{"formula": "FeNaO3", "sg": "R-3, #148", "xc": "GGA-PBEsol", "mean atomic volume [A^3/atom]": 11}
{"formula": "Co2GaZn", "sg": "Fm-3m, #225", "xc": "PET-OMat-S (machine-learned potential)", "mean atomic volume [A^3/atom]": 12}